Task: estimate the DFT-r2SCAN result for SrPd3Te in I4mm.
Answer: ε2^inter(0.5 eV) 14, ε2^inter(0.75 eV) 17, ε2^inter(1 eV) 23, ε2^inter(1.25 eV) 24, ε2^inter(1.5 eV) 16 and ε2^inter(2 eV) 14